Calculated properties

r²SCAN run on Ir4HgAl3 in P4/mmm, No. 123 finished: E_form = -0.56 eV atom⁻¹
PET-MAD-S 1.6 (machine-learned potential) run on Y6AgIn5 in Cmmm, No. 65, -0.8% uniaxial strain along [001] finished: volume = 26.1 Å^3/atom
GGA-PBEsol run on Cs2BaZn2Te4 in C2/m, No. 12 finished: lowest zone-centre optic mode frequency (negative when imaginary) = 31.70 cm⁻¹
TASK run on Rb2CaSe2O8 in R-3m, -2.25% biaxial strain in the (0001) plane finished: me* = 0.68 m_0
MS1 run on UFe2P2 in P4/nmm, No. 129, +0.5% biaxial strain in the (001) plane finished: net magnetic moment μ = 0.04 Bohr magnetons per atom
TASK run on KSrAs in P4/nmm finished: me* = 0.34 m_0
r2SCAN-L run on HfFe2 in Fd-3m, No. 227, on the lattice of HfMo2 finished: average DOS within approximately ±0.2 eV of the Fermi level = 0.530 states/eV per atom, spin polarization near the Fermi level = -7.33 %, largest local spin magnetic moment μ_spin = 2.578 Bohr magnetons
r²SCAN run on Y2Mn2CSi2 in C2/m, No. 12, no spin finished: calculated E_gap = 0.00 eV
r²SCAN run on chalcopyrite-type zinc tin antimonide, -1% biaxial strain in the (110) plane finished: volume = 31.1 Å^3/atom
PBEsol+DMFT run on LiBa2Fe2N3 in C2/c, No. 15 finished: largest long-lived d-shell local moment in the paramagnetic state = 2.944 Bohr magnetons, highest instantaneous on-site magnetic moment of the d electrons = 3.139 Bohr magnetons
GGA-PBEsol run on MnFe3PtNi in Pmm2, No. 25 (remark: doubtful) finished: volume = 11.7 Å^3/atom
r2SCAN+D3(BJ) run on Nb3S4Se2 in P3m1 finished: volume = 20.8 Å^3/atom
LDA run on TiS2 in R-3m, at 3 GPa finished: average DOS within approximately ±0.2 eV of the Fermi level = 0.231 states/eV per atom, Fermi velocity averaged over the Fermi surface = 3.557 10⁵ m/s
MACE-MPA-0 (machine-learned potential) run on CdBi2O4 in C2/m, No. 12 finished: E_form = -1.23 eV atom⁻¹
MACE-MPA-0 (machine-learned potential) run on TiV2Cr in Fm-3m, No. 225 finished: volume = 13.6 Å^3/atom
GGA-PBEsol run on Cu2CoI4 in Fmm2, No. 42 finished: strong-absorption onset (α = 10 μm⁻¹) = 0.797 eV, optical reflectivity at a wavelength of 589 nm = 13.73 %, RI at 589 nm = 1.981, RI at 193 nm = 2.469, extinction coefficient k at 193 nm = 1.388
r2SCAN+D3(BJ) run on C8H6BrN3O2 in P-1, No. 2, +2.4% biaxial strain in the (001) plane finished: lattice constant a = 4.806 Å, lattice constant b = 9.739 Å, lattice constant c = 9.460 Å, ρ = 1.931 g/cm^3, average distance from each atom to its closest neighbor = 1.215 Å, shortest Br–X distance (X in the first shell) = 1.895 Å
GGA-PBEsol run on PuRh2Si2 in I4/mmm, No. 139, +2% biaxial strain in the (100) plane (remark: not the ground state) finished: lattice constant c = 10.27 Å, ρ = 10.27 g/cm^3, average distance from each atom to its closest neighbor = 2.515 Å, shortest Si–X distance (X in the first shell) = 2.372 Å, maximum first-shell bond length around silicon = 2.501 Å, strain perpendicular to the (100) plane = -1.790 %
SOGGA run on Na4ZnSb2 in R-3m, No. 166 finished: volume = 31.4 Å^3/atom
PET-MAD-S 1.6 (machine-learned potential) run on W4ReMo3Sn4 in Amm2, -1.5% biaxial strain in the (100) plane finished: volume = 18.4 Å^3/atom
GGA-PBEsol run on Ir4Co5Ni in P-6m2, No. 187 finished: net magnetic moment μ = 0.90 Bohr magnetons per atom
r²SCAN run on Ba2LaCoO6 in Fm-3m, No. 225, +2% biaxial strain in the (001) plane finished: ρ = 6.252 g/cm^3, average distance from each atom to its closest neighbor = 2.139 Å, shortest La–X distance (X in the first shell) = 2.282 Å, maximum first-shell bond length around lanthanum = 2.381 Å, strain perpendicular to the (001) plane = -0.852 %
HSE run on Sc4IrAg2Zn in R-3m finished: volume = 18.9 Å^3/atom
GGA-PBEsol run on LiPtPd2 in P4/mmm finished: average DOS within approximately ±0.2 eV of the Fermi level = 0.781 states/eV per atom, Fermi velocity averaged over the Fermi surface = 3.879 10⁵ m/s, shear modulus (VRH average) = 65.31 GPa, Hill-averaged Young's modulus = 173.2 GPa, elastic stiffness c11 = 215.7 GPa, elastic stiffness c12 = 123.2 GPa